crystal  symmetry  case  theory  remark  pair binding energy (positive when binding is favorable) [eV]
Mo  Im3̄m, No. 229  complex of an interstitial C atom and a substitutional Cl_Mo defect, supercell: 108 sites, separation: 2.76 Å, shared host neighbors: none, Mo neighbors of C: 5  r2SCAN meta-GGA  not checked against measurements; the interaction reaches far, so further shells and periodic images may matter  0.347
Cu  Fm3̄m, No. 225  pair of substitutional vanadium (replacing copper) and interstitial nitrogen atoms, 108-site cell, d_pair = 1.76 Å, 4 host neighbors in common, CN(N–Cu) = 5  r2SCAN meta-GGA  not checked against measurements  1.420
Ru  P63/mmc  Si-C pair (Si on Ru's site and interstitial C), 96-site supercell, 4.50 Å apart, sharing 1 host neighbour, C beside 6 Ru  PBEsol on rescaled r2SCAN geometries  not checked against measurements; the interaction reaches far, so further shells and periodic images may matter  0.120